r2SCAN gives Sr3Al2As3P [C2] (+2.4% uniaxial strain along [100], other dimensions held) a calculated band gap of 1.59 eV.
rVV10 predicts that monoclinic C₂Cl₄S₂ [P2₁/c] (at 3 GPa) has a volume of 18.6 Å³/atom.
LDA predicts that tetragonal Ga₂SeI₄ [I4/mmm] has a calculated band gap of 0.58 eV.
TPSS predicts that rhombohedral Al₆BSb₇ [R3m] (remark: doubtful: it includes the strain energy of another functional's geometry) has an energy of formation of 0.03 eV/atom.
HSE06 predicts that tetragonal Sc₂AuIn [P4/mmm] (at 1 GPa) (remark: doubtful: differences from other cells or methods may come from unequal k-meshes, smearings or other settings; without LO-TO splitting) has a top optical phonon of 246 cm-1.
HSE06 gives tetragonal ordered Sc₀.₅Al₀.₅N [P4mm] a calculated smallest direct gap of 1.321 eV.
r2SCAN predicts that SrGaH5 [F-43m] (on the lattice of BaGaH5) (remark: doubtful: two programs disagree under PBEsol) has a lowest optical phonon at the zone centre (negative if imaginary) of -47.35 cm⁻¹.
vdW-DF2 gives tetragonal Sc₃FeRh₂ [P4/mmm] (remark: doubtful: it includes the strain energy of another functional's geometry) an energy of formation of -0.71 eV/atom.